{"formula": "GdTmIn", "sg": "P6_3/mmc, No. 194", "xc": "DFT-HSE06", "remark": "doubtful: it includes the strain energy of another functional's geometry", "Tm2In–Gd2In mixing energy (P63/mmc endmembers as reference) [meV/atom]": 92.67}